compound  symmetry  system  method  true tensile stress at 1% strain [GPa]  true tensile stress at 2.5% strain [GPa]  true tensile stress at 5% strain [GPa]  true tensile stress at 7.5% strain [GPa]  true tensile stress at 10% strain [GPa]  true tensile stress at 11.2% strain [GPa]
molybdenum (Mo)  Im3̄m  ordered alloy with Cd substituting for 1 of 16 Mo atoms, uncharged Mo₁₅Cd ordered cell, symmetry Pm-3m, pulled along [100] under uniaxial stress  DFT (r2SCAN)  3.17  7.57  13.9  18.9  22.4  23.1